First-principles data

Within SG4, a SrZnCl4(001) slab (space group I41/a) (7.1 Å film) (remark: doubtful: it includes the strain energy of another functional's geometry) is found to have a surface energy of 0.16 J/m2. Within DFT (PBEsol), an Au dopant on a Ni site (Au_Ni) (site 2 of 4) in IrNi2CuAl4 (space group Pmm2) (25% Au) is found to have a density of states within about 0.4 eV of the Fermi level of 0.297 states/eV per atom. Within r2SCAN meta-GGA, Nb6MnAl (space group Pm-3) is found to have a density of states within about 0.4 eV of the Fermi level of 0.702 states/eV per atom. Within optB88-vdW, a neutral missing Pt atom (v_Pt) (site 2 of 4) in Pt2S3Se (space group P3m1) (36-atom cell, from the pure elements) (remark: doubtful: it includes the strain energy of another functional's geometry) is found to have a formation energy of 3.14 eV.